formula & symmetry & functional & remark & mean altermagnetic splitting in HSE06 [eV] \\
\hline
Sr2MgMn3Sb4 & C2 & a study of an altermagnet's splitting in HSE06 (with r2SCAN's k-mesh correction) & from a coarse k-mesh & 0.010 \\